| Crystal | Space group | Method | Median of the optical transition energies [eV] |
|---|---|---|---|
| Ca4HfPtO8 | P2/m | DFT-PBEsol | 7.491 |